We ran rev-vdW-DF2//r²SCAN+rVV10 on ZnEt2 adsorbed on bare amorphous InGaZnO4 (not dissociated, surface concentration 0.86E14 cm-2) (remark: not checked against measurements; one small patch, and a learned potential made the glass; at best metastable, as a reacted form is lower in r2SCAN+rVV10) and found that its E_slab+ads − E_slab − E_ads,free is -1.31 eV.
We ran scalar-relativistic r²SCAN on an isolated pair of neutral Al and Tl atoms (lowest electronic state found, spin-unrestricted) and found that its expectation value of the total spin-squared operator S² at r = 0.6 Å is 0.00, its expectation value of the total spin-squared operator S² at r = 0.7 Å is 0.00, its expectation value of the total spin-squared operator S² at r = 0.8 Å is 0.54, its expectation value of the total spin-squared operator S² at r = 0.9 Å is 2.01, its expectation value of the total spin-squared operator S² at r = 1 Å is 2.01 and its expectation value of the total spin-squared operator S² at r = 1.1 Å is 2.02.
When the aqueous cleavage of the Si-Si bond of Si(SiH3)F2-SiH3 (a cluster model of silicon) by F⁻ with NH4⁺ (3 further explicit waters, etchant at 1 mol/L, its parts already together, associative path) is calculated with LC-ωPBE-D3(BJ)/SMD//B3LYP-D4 (remark: this method missed its lab check; the change with temperature is unreliable), the log10 of the reaction rate per bond in 1/s from the Eyring equation at 80 °C with the preassociated etchant complex at 1 M is 0.4.
We ran transition-state theory on ωB97M-V//r²SCAN+rVV10 on tricarbonyl(cycloheptatriene)molybdenum adsorbed on a full inhibitor layer of bis(dimethylamino)dimethylsilane (bound by SiMe2(NMe2)2 + H* → SiC4H12N* + C2H7N; 1.8 per nm²), less one molecule per cell, on OH-terminated amorphous Al₂O₃ (7.2 OH nm⁻²) (1.11 nm² surface unit cell) (remark: not checked against measurements; one patch of a glass that a learned potential made; the slab has a lower form; with estimated vibrations) and found that its Arrhenius activation energy for molecular desorption (250 °C) is 1.05 eV, its log10 of the molecular desorption rate constant in s⁻¹ at 150 °C is 6.7, its log10 of the molecular desorption rate constant in s⁻¹ at 250 °C is 9.1 and its log10 of the molecular desorption rate constant in s⁻¹ at 350 °C is 10.7.
We ran scalar-relativistic MP2 on the isolated neutral B–In diatomic system (lowest electronic state found, relative to the separated-atom limit) (remark: not checked against measurements) and found that its V(r = 0.4 Å) is 970.5 eV, its V(r = 0.45 Å) is 717.6 eV, its V(r = 0.5 Å) is 543.1 eV, its V(r = 0.6 Å) is 314.0 eV, its V(r = 0.7 Å) is 182.9 eV and its V(r = 0.8 Å) is 109.9 eV.
We ran transition-state theory on r²SCAN+rVV10 with rev-vdW-DF2's prefactor on isolated Rh_ad on θ-TaN(0001) (clean, Ta termination) (remark: this method missed its lab check on barriers; the slab's magnetism may be an artefact) and found that its jump rate per path along the easiest diffusion direction at 25 °C is 66000 s⁻¹, its jump rate per path along the easiest diffusion direction at 100 °C is 2.2e+06 s⁻¹, its jump rate per path along the easiest diffusion direction at 250 °C is 1.2e+08 s⁻¹ and its jump rate per path along the easiest diffusion direction at 400 °C is 1.2e+09 s⁻¹.
We ran transition-state theory on ωB97M-V//r²SCAN+rVV10 on the reaction N-H* + Ru(EtCp)2 → N-Ru(EtCp)* + EtCpH (Ru(EtCp)2 = bis(ethylcyclopentadienyl)ruthenium) at a full inhibitor layer of HCOOH (bound by HCOOH + NH2* → CHO2* + NH3; 4.3 per nm²), less one molecule per cell, on a-Si₃N₄ slab terminated by NH₂ (4.3 nm⁻²) and NH (4.3 nm⁻²) (surface cell area 1.16 nm², p = 10 Pa) (remark: not checked against measurements; its edge-sharing tetrahedra may be unusually reactive; one patch of a glass that a learned potential made; the separated products may be too high; the slab has a lower form; with estimated vibrations) and found that its activation energy from the local Arrhenius slope for gaseous product desorption at 250 °C is 1.40 eV and its base-10 logarithm of the product desorption rate constant in s⁻¹ at 250 °C is 4.9.
We ran LDA on Y-substituted wurtzite GaN (16.7% cation-site substitution) ((0001) film, ε_xx = ε_yy = -1%, single SQS cell (Ga₄₀Y₈N₄₈)) (remark: not checked against measurements) and found that its v_L along c at constant D is 7.18 km s⁻¹.
We ran TASK on r²SCAN geometries on InP (F-43m) with 6.25% of the P atoms replaced by Se (1.2×10²¹ cm⁻³) (without spin-orbit coupling, r2SCAN+rVV10 cell size and shape kept as before doping, periodically spaced neutral dopants) (remark: not checked against measurements; the sampled k-points may miss some valleys) and found that its E_F − E_C is 0.871 eV.
When gaseous Cu(acnac)2 (acnac: 4-methylamino-3-penten-2-onato) is calculated with PBE0-D3(BJ), the μ is 1.11 D, the HOMO level is -5.61 eV, the calculated HOMO–LUMO gap is 4.20 eV, the E_ZPVE is 808.5 kJ mol⁻¹, the standard absolute molar entropy, 298 K is 610 J/(mol K) and the strongest infrared absorption peak, harmonic wavenumber is 1580 cm-1.
When antisite disorder in Al3Sc [Pm-3m] (long-range order parameter 0.74, where 1 is ordered and 0 random, atoms at rest, averaged over directions) is calculated with r²SCAN + Kubo-Greenwood on PBEsol geometries (remark: not checked against measurements), the residual resistivity ρ_0 is 88.1 μΩ·cm.
When the reaction Si-O + H2O → Si-OH + H-O of one molecule with one Si-O bond in borosilicate glass with four B to 15 Si (modelled as Si30B8O72) (at one 1.63 Å bond picked for a low transition state and for a low product, with the attacked Si bonded to 4 O, and the leaving O to 1 B and 1 Si at an angle of 137° to the bond) is calculated with r²SCAN on r²SCAN+rVV10 geometries (remark: barely checked against measurements; the glass is a bond-switching model; probably about 0.2 eV too low, to judge by coupled cluster on molecules), the transition state energy E_TS (referenced to the free gas and pristine glass) is 0.55 eV and the E_TS − E(lowest state of the molecule beside the bond) is 0.56 eV.
We ran RPBE//rev-vdW-DF2 on the TaF₅* + AlH₂* → TaF₄* + AlH₂F* step on the (110) surface of Al₃Ta with Al termination (remark: this method puts whole depositions too far uphill) and found that its energy change of the surface reaction, each species adsorbed on its own is -0.87 eV.
When the reaction CH3C(C)(CH2)NH2* → CH3C(C)NH2* + CH2* on Co(0001) is calculated with r²SCAN+rVV10//rev-vdW-DF2 (remark: not checked against measurements), the energy change of the surface reaction, each species adsorbed on its own is -0.03 eV.
We ran RPBE ΔSCF on r²SCAN+rVV10 geometries on a C atom (bonded to H, 2 C and Mo, and to 2 Mo of the surface) of intact adsorbed Mo(C6H6)2 on Mo(110) (clean surface) (coverage = 0.89/nm2) (remark: not checked against measurements; partly dissociated, with a bond stretched by over 18%; at best metastable, as a reacted form is lower) and found that its core-level C 1s binding-energy shift (relative to C bonded to H, 2 C and Mo in gaseous Mo(C6H6)2, after adding the adsorbate-free surface's work function) is -0.51 eV.
When the complex formed by a substitutional O impurity at the C site and a vacant Si site in 3C-SiC (3C polytype, charge -1, spin 1/2, about Cs symmetry, nucleus: Si with 4 C at 1.83 to 1.91 Å, 1.83 Å from the atom with the most spin) is calculated with HSE06 (remark: the isotropic part lacks core polarization), the A_iso(²⁹Si) is 29.9 MHz and the anisotropic part b of the silicon-29 hyperfine interaction (where A∥ = a + 2b) is 0.61 MHz.
We ran transition-state theory on rev-vdW-DF2//r²SCAN+rVV10 on the reaction C4H11OSi* + H2O → SiMe3(OMe) + OH* at a full inhibitor layer of methoxytrimethylsilane (bound by SiMe3(OMe) → SiC4H11O* + ½ H2; 2.5 per nm²) on bare Ru(0001) slab (surface cell area 1.57 nm², p = 10 Pa) (remark: r2SCAN+rVV10 missed its lab check on layers' densities and losses; includes a rearrangement of the surface; some of the layer's molecules broke further as it was packed) and found that its Arrhenius activation energy of the reaction from the adsorbed state at 250 °C is 0.75 eV and its log10 of the first-order rate constant for reaction of the adsorbed species, in s⁻¹, at 250 °C is 7.4.
When an O atom (neighbours Ga at 1.82 Å (which has 4 O), In at 2.03 Å (6 O), In at 2.16 Å (6 O)) in non-crystalline In-Ga oxide of metal composition In:Ga = 1:1 (quenched structure 4, no defects) is calculated with LAK ΔSCF on r²SCAN geometries (remark: not checked against measurements; a learned potential made the glass), the ΔE_B(O 1s) with respect to the pristine-film O average is -0.07 eV.
We ran r²SCAN+rVV10 on a pseudomorphic Ta overlayer on Mo(100) (3-ML overlayer) (remark: the slab's magnetism may be an artefact) and found that its vacuum level relative to the Fermi level is 4.33 eV, its minimum first-layer–substrate Mo distance is 2.78 Å, its Bader atomic charge averaged over the first layer is 0.35 e, its layer-resolved Hirshfeld spin moment per atom of the top layer, absolute value is 0.00 Bohr magnetons and its d-band center of the topmost atomic layer (E_F = 0) is 0.78 eV.
We ran PBEsol on Ga on Si's site in C54 TiSi2 [Fddd] (remark: not checked against measurements) and found that its change in defect formation energy at -1.5% volumetric strain under hydrostatic deformation is 48 meV, its change in defect formation energy at +1.5% volumetric strain under hydrostatic deformation is -47 meV, its change in defect formation energy at -2% biaxial strain in the (001) plane is 99 meV, its change in defect formation energy at +2% biaxial strain in the (001) plane is -90 meV, its strain-induced shift in formation energy, uniaxial stress along [100], ε = -1% is 22 meV and its strain-induced shift in formation energy, uniaxial stress along [100], ε = +1% is -22 meV.
We ran HSE06 on Al on Hf's site next to interstitial F in monoclinic HfO2 [P21/c] (charge -1, spin 1/2, about C1 symmetry) (remark: this charge is never the stable one) and found that its total aluminum spin population is 0.00 electrons, its total fluorine spin population is 0.00 electrons, its total hafnium spin population is -0.03 electrons and its total oxygen spin population is 1.03 electrons.
We ran PBEsol on the band of the twist of SiH2 bonded to Ge and Si (one mode per cell) at the reacting site before the step SiH2* → SiH* + H* (bridging neighbouring atoms of two dimers in one row (Si and Ge)) on (2×1)-reconstructed Si(001) with all other surface sites left bare (2.4 nm² supercell) and found that its vibrational frequency in the harmonic approximation is 551 cm-1.
When a substitutional O impurity at the P site in zincblende AlP [#216] (charge state +1, off-center O, free-carrier scattering neglected, defect concentration 1×10²⁰ cm⁻³) is calculated with r²SCAN + T-matrix and Boltzmann transport (remark: this method missed its lab check on dopants that give free carriers; the defect's scattering is probably a little low), the phonon heat conductivity at a temperature of 200 K is 72.3 W/m-K, the phonon heat conductivity at a temperature of 400 K is 40.4 W/m-K and the phonon heat conductivity at a temperature of 600 K is 28.9 W/m-K.
We ran PBE0-D3(BJ)//ωB97X-D3(BJ) on Ti(OH)⁺ formation from gas-phase TiCl(OH) (e⁻ + TiCl(OH) → Ti(OH)⁺ + Cl + 2e⁻) (remark: not checked against measurements; an electronic state is unsure) and found that its 0 K thermochemical threshold energy is 11.55 eV.